Q: What does GGA-PBEsol give for tetragonal Ca2NiO4 in I4/mmm (AFM stacking of FM (110) layers)?
A: The volume per atom is 11.2 A^3/atom.

Task: estimate the GGA-PBEsol result for orthorhombic Au3RuF7 in Imm2.
Answer: magnetic moment 0.22 Bohr magnetons per atom

Task: estimate the HSE06 result for hexagonal Al4SiC4 in P6_3mc (P = 3 GPa).
Answer: electron band mass 0.33 m₀

Task: estimate the SCAN+rVV10 result for tetragonal Ca4AsSe2Cl in I4/mmm (remark: doubtful).
Answer: hole effective mass (harmonic mean over directions) 0.599 m₀

Task: estimate the GGA-PBEsol result for hexagonal Mn2CSb in P6_3/mmc.
Answer: lowest zone-centre optic mode frequency (negative when imaginary) 28.32 cm-1

Q: What does GGA-PBEsol give for ZrNi2Al5 in I4/mmm?
A: The DOS within ~0.2 eV of EF is 0.307 states/eV per atom.

Task: estimate the SevenNet-l3i5 (machine-learned potential) result for tetragonal CsRbNbCl4Br2 in I-4m2 (-1.5% uniaxial deformation along [001]).
Answer: volume per atom 33.9 A^3/atom

Task: estimate the r2SCAN+SOC result for orthorhombic NbV2Si in Ama2 (+1% biaxial (100) strain at constant perpendicular cell length).
Answer: DOS within ~0.2 eV of EF 1.339 states/eV per atom, strain energy Es 4.458 meV atom⁻¹ and ⟨σ∥⟩ (tension positive) 4.261 GPa

Q: What does HSE06 give for tetragonal VRh2 in I4/mmm?
A: The volume per atom is 13.3 A^3/atom.

Task: estimate the BEEF-vdW result for tetragonal Rh3Ni3Cu2Al8 in P4/mmm.
Answer: DOS within ~0.4 eV of EF 0.397 states/eV per atom

Task: estimate the GGA-PBEsol result for orthorhombic Pb2CdSnTe4 in Cmme (remark: doubtful: it relaxed to a cell whose proportions differ from the given one's by over 8%).
Answer: heat of formation -0.32 eV atom⁻¹

Q: What does GW (G0W0 from r2SCAN) give for rhombohedral Mg3HgS2Se2 in R3m?
A: The computed band gap is 2.36 eV.